DFT results

Q: What does PBEsol give for P_As (next to 2 Si) in Ba3Si2As4 (space group C2/c) (1/16 substitution)?
A: The calculated widest gap near the Fermi level is 0.699 eV and the calculated gap between filled and empty levels is 0.699 eV.

Q: What does HSEsol give for a neutral C vacancy (site 4 of 4) in GeSi3C3Sn (space group C2) (32-atom cell)?
A: The calculated widest gap near the Fermi level is 0.436 eV and the calculated gap between filled and empty levels is 0.436 eV.

Q: What does LAK give for Te_S (site 2 of 2) in Zn3SSe2 (space group P3m1) (1/8 substitution)?
A: The calculated widest gap near the Fermi level is 2.387 eV and the calculated gap between filled and empty levels is 2.387 eV.

Task: estimate the HSE06 result for CsFeMo2O8 (space group P-3m1) (remark: not the ground state).
Answer: calculated widest gap near the Fermi level 3.645 eV, calculated gap between filled and empty levels 3.645 eV and largest spin moment on one atom 4.204 μB

Task: estimate the HSE06 result for Cl substituting for Se (4-fold site) in BaYCuSe3 (space group Cmcm) (1 in 18).
Answer: calculated widest gap near the Fermi level 1.802 eV and calculated gap between filled and empty levels 0.000 eV

Task: estimate the TPSSh result for Pb_Ge in α-PbO2-type germania (space group Pbcn) (1/8 substitution).
Answer: calculated widest gap near the Fermi level 2.654 eV and calculated gap between filled and empty levels 2.654 eV
When undoped GeO2 (amorphous) is measured, the optical gap is 5.63 eV.

Task: estimate the HSE06 result for a neutral Cd-on-Na antisite in Na2CdBr4 (space group Cmmm) (28-atom cell).
Answer: calculated widest gap near the Fermi level 3.651 eV and calculated gap between filled and empty levels 0.000 eV

Q: What does HSE06 give for CsKNa2Te2 (space group P4mm)?
A: The calculated widest gap near the Fermi level is 2.674 eV and the calculated gap between filled and empty levels is 2.674 eV.

Task: estimate the DD-r2SCANH result for neutral v_Cd (site 1 of 3) in Cd6SSe2Te3 (space group P-4m2) (24 atoms/cell) (remark: doubtful: the cell, or its vacuum, may be too small for this result).
Answer: calculated widest gap near the Fermi level 1.973 eV and calculated gap between filled and empty levels 1.973 eV

Task: estimate the WC result for Cd_Zn in zinc orthotitanate (Zn2TiO4) (space group Fd-3m) (1/8 substitution).
Answer: calculated widest gap near the Fermi level 3.270 eV and calculated gap between filled and empty levels 3.270 eV
In experiments on undoped Zn2TiO4 (cubic inverse spinel, Fd-3m), the optical gap is 3.56 eV (direct Tauc plot, phase assigned within multiphase powder, diffuse reflectance Tauc plot).

Task: estimate the HSE06 result for Bi substituting for Cd in chalcopyrite CdSnP2 (space group I-42d) (1 in 8).
Answer: calculated widest gap near the Fermi level 0.303 eV and calculated gap between filled and empty levels 0.000 eV
Experimentally, CdSnP2 (chalcopyrite, I-42d) has a band gap of 1.16 eV (300 K, direct, undoped).

Task: estimate the HSE12s result for Se substituting for Ge (6-fold site) in titanite-type CaGe2O5 (space group C2/c) (1 in 8).
Answer: calculated widest gap near the Fermi level 4.107 eV and calculated gap between filled and empty levels 4.107 eV